First-principles data

Within ωB97M-V/SMD//B3LYP-D4 with 12 explicit outer waters, [CrO₂(C₄H₅O₆)(OH)](aq) (tetrahedral, singlet, ligand bound by 1 alcohol O, protonated at alcohol O and carboxyl O ×2; ligand, in any protonation state: L-tartrate) is found to have a net intrinsic atomic orbital charge of the outer-sphere water molecules of 0.32 e.